Formula; Symmetry; Theory; Result
CrN33O15Zr31; P1; r2SCAN meta-GGA; "theoretical density 5.73 g/cm^3; energy relative to the most stable decomposition products 33 meV per atom"
O11Ta4Tl2; C222_1; r2SCAN meta-GGA; "theoretical density 9.95 g/cm^3; energy relative to the most stable decomposition products 31 meV per atom; cohesive energy Ec 6.66 eV atom⁻¹"
YCo3Al2; P6222; r2SCAN meta-GGA; "theoretical density 5.84 g/cm^3; energy relative to the most stable decomposition products 83 meV per atom; cohesive energy Ec 4.56 eV atom⁻¹; total DOS at the Fermi energy 0.81 per eV per atom"
In19P14Te7; P31m; r2SCAN+rVV10; "theoretical density 5.12 g/cm^3; energy relative to the most stable decomposition products 54 meV per atom; cohesive energy Ec 3.26 eV atom⁻¹; total DOS at the Fermi energy 0.13 per eV per atom"
CO2Sc3; Immm; r2SCAN meta-GGA; "theoretical density 4.28 g/cm^3; energy relative to the most stable decomposition products -47 meV per atom; cohesive energy Ec 6.79 eV atom⁻¹; total DOS at the Fermi energy 0.22 per eV per atom"
KTlSO4; Pnma; DFT (PBEsol); "theoretical density 4.99 g/cm^3; energy relative to the most stable decomposition products -5 meV per atom"
Mo2N7Ti5; P-3m1; r2SCAN meta-GGA; "theoretical density 6.52 g/cm^3; cohesive energy Ec 6.31 eV atom⁻¹; total DOS at the Fermi energy 0.507 per eV per atom"
Ga2MoO6; P4_2/mnm; r2SCAN+U; "theoretical density 5.93 g/cm^3; energy relative to the most stable decomposition products 63 meV per atom"